* ordered SbTeSe0.5S0.5 (space group P-1, triclinic): HISS (remark: doubtful: this method may have relaxed the cell to another structure than the given one) calculated band gap 1.65 eV
* Ni2AuZn, film, in (100) orientation,, ~8 Å thick, indexed on the ordered crystal's axes, outermost Au replaced by Cu: DFT-HSE06 (remark: doubtful: the cells may be in different spin or electronic states, so their differences needn't come from the stated change) work function 4.33 eV
* Fe3Ni2Cu (space group C2, monoclinic): PBEsol+DMFT largest lasting moment of a d shell in the paramagnet 2.158 μB, largest instantaneous moment of a d shell 2.525 μB
* (010) HgZn2Te3 surface (space group Cc, monoclinic), film thickness 13.2 Å: DFT-PBEsol surface energy 0.25 J/m2